Computed values

Calculations on the gas-phase dissociative electron attachment e⁻ + BeH2 → BeH + H⁻ with PBE0-D3(BJ)//ωB97X-D3(BJ) (remark: not checked against measurements) yield a reaction threshold energy from thermochemistry at 0 K of 3.18 eV.